Computed values

Calculations on Mo3Li3Na4O12Cl in #218 with r²SCAN, for one domain at 0 K yield a size of the longitudinal piezoelectric coefficient d along c of 0.0 pC/N.